Calculated properties

| crystal | space group | method | formation energy from the elements [eV atom⁻¹] |
|---|---|---|---|
| CsAuBr2Cl6 | P1 | r2SCAN+rVV10 | -0.7 |
| chromium disulfide | Fd-3m | r2SCAN | -0.7 |
| BaSn(SO4)2 | P-3 | r2SCAN | -1.9 |
| CaPdAu5 | I-4m2 | r2SCAN | -0.4 |
| TiTaFe4 | P-3m1 | r2SCAN | -0.1 |
| Cu13Ga2 | P-1 | r2SCAN | 0.0 |
| Na3AsSO3·7H2O | P21 | r2SCAN | -1.2 |
| ordered Cs0.5Rb1.5AgAs | Pm | r2SCAN+rVV10 | -0.5 |
| Sr2CuPoO6 | I4/m | r2SCAN | -1.8 |
| Mn2Pd9As | P4/mmm | r2SCAN | -0.3 |
| C6H26As2Mn3N8S6 | P-1 | r2SCAN+rVV10 | -0.3 |
| Ba3Sr2In4 | P-3m1 | r2SCAN | -0.5 |